r2SCAN run on a-SiO2/largely crystalline HfO2 with a layer of (Ba,W)O_x, Ba:W = 75:25 (remark: a learned potential made the glass) finished: V_t shift = -1.109 V, added thickness = 3.431 angstrom, excess energy per cation over the crystalline oxide = -1.374 eV
r2SCAN run on a-SiO2/largely crystalline HfO2 with a layer of (Dy,Li)O_x, Dy:Li = 50:50 (remark: a learned potential made the glass) finished: V_t shift = -0.614 V, added thickness = 1.710 angstrom, excess energy per cation over the crystalline oxide = -0.390 eV
r2SCAN run on a-SiO2/largely crystalline HfO2 with a layer of (Ag,Tl)O_x, Ag:Tl = 50:50 (remark: a learned potential made the glass) finished: V_t shift = -0.949 V, added thickness = 2.260 angstrom, excess energy per cation over the crystalline oxide = -0.414 eV
r2SCAN run on a-SiO2/largely crystalline HfO2 with a layer of (Ag,Mo)O_x, Ag:Mo = 75:25 (remark: a learned potential made the glass) finished: V_t shift = -0.892 V, added thickness = 2.558 angstrom, excess energy per cation over the crystalline oxide = -0.112 eV
r2SCAN run on a-SiO2/largely crystalline HfO2 with a layer of (Al,La)O_x, Al:La = 50:50 (remark: a learned potential made the glass) finished: V_t shift = -0.405 V, added thickness = 2.475 angstrom, excess energy per cation over the crystalline oxide = -0.115 eV
r2SCAN run on a-SiO2/largely crystalline HfO2 with a layer of (Be,Ge)O_x, Be:Ge = 75:25 (remark: a learned potential made the glass) finished: V_t shift = 0.095 V, added thickness = 1.494 angstrom, excess energy per cation over the crystalline oxide = 0.516 eV
r2SCAN run on amorphous SiO2/largely crystalline HfO2 with an oxide layer of 75% Pa and 25% Nb (remark: a learned potential made the glass) finished: V_t shift = -0.155 V, added thickness = 3.311 angstrom, excess energy per cation over the crystalline oxide = 0.109 eV
r2SCAN run on amorphous SiO2/largely crystalline HfO2 with an oxide layer of 75% Na and 25% Tb (remark: a learned potential made the glass) finished: V_t shift = -1.317 V, added thickness = 1.817 angstrom, excess energy per cation over the crystalline oxide = -1.017 eV
r2SCAN run on AcO_x-layered amorphous SiO2/largely crystalline HfO2 stack at a cation areal density of 10.9×10¹⁴ cm⁻² (remark: a learned potential made the glass; this method failed its lab check) finished: V_t shift = -0.761 V, added thickness = 4.992 angstrom, excess energy per cation over the crystalline oxide = -0.543 eV
r2SCAN run on amorphous SiO2/largely crystalline HfO2 with an oxide layer of 50% Ge and 50% Ti (remark: a learned potential made the glass) finished: V_t shift = -0.120 V, added thickness = 2.604 angstrom, excess energy per cation over the crystalline oxide = 0.274 eV
r2SCAN run on amorphous SiO2/largely crystalline HfO2 with an oxide layer of 75% Ga and 25% Sm (remark: a learned potential made the glass) finished: V_t shift = -0.118 V, added thickness = 2.272 angstrom, excess energy per cation over the crystalline oxide = 0.191 eV
r2SCAN run on a-SiO2/largely crystalline HfO2 with a layer of (Sc,Y)O_x, Sc:Y = 75:25 (remark: a learned potential made the glass) finished: V_t shift = -0.136 V, added thickness = 2.207 angstrom, excess energy per cation over the crystalline oxide = 0.161 eV
r2SCAN run on amorphous SiO2/largely crystalline HfO2 with an oxide layer of 50% Sm and 50% Te (remark: a learned potential made the glass) finished: V_t shift = -0.492 V, added thickness = 3.270 angstrom, excess energy per cation over the crystalline oxide = -0.341 eV
r2SCAN run on a-SiO2/largely crystalline HfO2 with a layer of (Ba,Sr)O_x, Ba:Sr = 50:50 (remark: a learned potential made the glass) finished: V_t shift = -1.174 V, added thickness = 2.810 angstrom, excess energy per cation over the crystalline oxide = -1.276 eV
r2SCAN run on NdO_x-layered amorphous SiO2/largely crystalline HfO2 stack at a cation areal density of 3.6×10¹⁴ cm⁻² (remark: a learned potential made the glass; this method failed its lab check) finished: V_t shift = -0.300 V, added thickness = 1.383 angstrom, excess energy per cation over the crystalline oxide = -0.453 eV
r2SCAN run on amorphous SiO2/largely crystalline HfO2 with an oxide layer of 75% Sn and 25% W (remark: a learned potential made the glass) finished: V_t shift = -0.111 V, added thickness = 3.193 angstrom, excess energy per cation over the crystalline oxide = 0.638 eV
r2SCAN run on amorphous SiO2/largely crystalline HfO2 with an oxide layer of 75% Mg and 25% W (remark: a learned potential made the glass) finished: V_t shift = -0.252 V, added thickness = 2.176 angstrom, excess energy per cation over the crystalline oxide = 0.105 eV
r2SCAN run on amorphous SiO2/largely crystalline HfO2 with an oxide layer of Ra (remark: a learned potential made the glass) finished: V_t shift = -1.057 V, added thickness = 3.663 angstrom, excess energy per cation over the crystalline oxide = -1.323 eV
r2SCAN run on amorphous SiO2/largely crystalline HfO2 with an oxide layer of 50% Ce and 50% Sr (remark: a learned potential made the glass) finished: V_t shift = -0.709 V, added thickness = 2.764 angstrom, excess energy per cation over the crystalline oxide = -0.347 eV
r2SCAN run on a-SiO2/largely crystalline HfO2 with a layer of (Al,Sn)O_x, Al:Sn = 75:25 (remark: a learned potential made the glass) finished: V_t shift = -0.050 V, added thickness = 2.180 angstrom, excess energy per cation over the crystalline oxide = 0.542 eV
r2SCAN run on SrO_x-layered amorphous SiO2/largely crystalline HfO2 stack at a cation areal density of 3.6×10¹⁴ cm⁻² (remark: a learned potential made the glass; this method failed its lab check) finished: V_t shift = -0.639 V, added thickness = 1.261 angstrom, excess energy per cation over the crystalline oxide = -1.436 eV
r2SCAN run on a-SiO2/largely crystalline HfO2 with a layer of (Ac,P)O_x, Ac:P = 50:50 (remark: a learned potential made the glass) finished: V_t shift = -0.328 V, added thickness = 3.606 angstrom, excess energy per cation over the crystalline oxide = -1.160 eV
r2SCAN run on a-SiO2/largely crystalline HfO2 with a layer of (Na,Ti)O_x, Na:Ti = 50:50 (remark: a learned potential made the glass) finished: V_t shift = -0.970 V, added thickness = 1.994 angstrom, excess energy per cation over the crystalline oxide = -0.705 eV
r2SCAN run on a-SiO2/largely crystalline HfO2 with a layer of (Zr,Ce)O_x, Zr:Ce = 75:25 (remark: a learned potential made the glass) finished: V_t shift = -0.289 V, added thickness = 2.741 angstrom, excess energy per cation over the crystalline oxide = 0.394 eV